Co3Au7 (space group #12) / AM05 (remark: doubtful: it includes the strain energy of another functional's geometry) / formation energy 0.26 eV per atom
TaCu5 (space group #189) / PET-OMat-S (machine-learned potential) / formation energy 0.09 eV per atom